Pb4SrBa (space group P2/m, monoclinic), 1 + 1 superlattice; LDA; bulk modulus B 37 GPa
NiCoPt2Pd2 (space group P21/m, monoclinic), 2 + 2 superlattice; EAM (force field); bulk modulus B 226 GPa
ZrSnS2Te2 (space group Cc); SevenNet-l3i5 (machine-learned potential) (remark: doubtful: it relaxed to a cell whose proportions differ from the given one's by over 8%); bulk modulus B 11 GPa
BiSeCl (space group P63mc, hexagonal); PET-OMat-S+D3(BJ) (machine-learned potential); bulk modulus B 26 GPa
hcp Al (space group P63/mmc); r2SCAN; bulk modulus B 89 GPa [expt.: Al (Fm-3m): bulk modulus 75 GPa (adiabatic)]
LaAlTeSe (space group Pm), 3 + 3 superlattice; PET-OMAD-S (machine-learned potential); bulk modulus B 52 GPa
AuCuMg4Sr2 (space group Amm2, orthorhombic), 1 + 1 superlattice; PET-MAD-S 1.6 (machine-learned potential); bulk modulus B 36 GPa
ZrCo2Ge2 (space group I4/mmm, tetragonal); MACE-MPA-0 (machine-learned potential); bulk modulus B 177 GPa
LiSrP (space group P-6m2, hexagonal); PBEsol; bulk modulus B 46 GPa
WMo (space group P4/mmm, tetragonal), 3 + 3 superlattice; PBEsol; bulk modulus B 303 GPa
AgLaPdPtAl2 (space group P2/m), 1 + 1 superlattice; SevenNet-l3i5 (machine-learned potential); bulk modulus B 100 GPa
NbSeS (space group P3m1), 3 + 3 superlattice; rVV10; bulk modulus B 49 GPa
Y6AsPTe4 (space group P21/m, monoclinic), 2 + 2 superlattice; MACE-MPA-0 (machine-learned potential); bulk modulus B 65 GPa
Zr2PtCo3Si2Ge2 (space group Pmm2), 1 + 1 superlattice; MACE-MPA-0 (machine-learned potential); bulk modulus B 178 GPa
Ba2H2O2BrCl (space group P3m1, trigonal), 1 + 1 superlattice; PBEsol; bulk modulus B 32 GPa
MoNbAs2 (space group Imm2, orthorhombic), 1 + 1 superlattice; PBEsol; bulk modulus B 190 GPa
RhZnTi4 (space group P4/nmm, tetragonal), 2 + 2 superlattice; PET-MAD-S 1.6 (machine-learned potential); bulk modulus B 124 GPa
ZrTaC2 (space group R-3m), 2 + 2 superlattice; r2SCAN; bulk modulus B 282 GPa
GaLa3Mg2 (space group Cmmm, orthorhombic); SevenNet-l3i5 (machine-learned potential); bulk modulus B 38 GPa
CrMnV (space group Cmmm, orthorhombic), 1 + 1 superlattice; PET-OMat-S (machine-learned potential); bulk modulus B 202 GPa
Ti4Cu3Ni3 (space group Cmmm), 1 + 1 superlattice; EAM (force field) (remark: doubtful: it relaxed to a cell whose proportions differ from the given one's by over 8%); bulk modulus B 119 GPa
ZnO; PBEsol; bulk modulus B 145 GPa [expt.: bulk modulus 143 GPa (hexagonal, polycrystal, 293 K)]
GaAlPd2 (space group P4/mmm, tetragonal), 2 + 2 superlattice; PET-OMat-S (machine-learned potential); bulk modulus B 135 GPa
Pd4Pt4WMo (space group P21/m, monoclinic), 2 + 2 superlattice; EAM (force field); bulk modulus B 218 GPa